Simulation summary

Q: What does DFT (LDA) give for Cl substituting for S in HfSn$_{3}$S$_{2}$Se$_{6}$ [P2/m] (1 of 4 replaced) (remark: doubtful: it includes the strain energy of another functional's geometry)?
A: The substitution energy is -0.87 eV.